r²SCAN with HSE06 band edges predicts that fluorine at the oxygen position in triclinic BiCuW₂O₈ in P-1, triclinic (Wyckoff position 2i (0.5, 0.73, 0.92), at the chemical potential limit that most favours the defect) (remark: further charges may be stable) has a defect formation energy at mid-gap of 1.07 eV.
HSE06 gives magnesium at the aluminum position in tetragonal CuAlSnSe₄ in I-4, tetragonal a (0/-1) charge transition level above the VBM of 0.07 eV and a (0/-1) charge transition level below the CBM of 1.52 eV.
r²SCAN gives the (1 0 1) facet of tetragonal tungsten hemiboride in I4/mcm, tetragonal (terminated by W over B) a surface energy γ of 3.5 J/m2.
HSE06 predicts that the (01-12) surface of Zr2Ru3Sb2 in R3m (ending in half a plane of Ru over 2 Zr, from the bulk band edges) has an E_vac − E_VBM of 3.5 eV.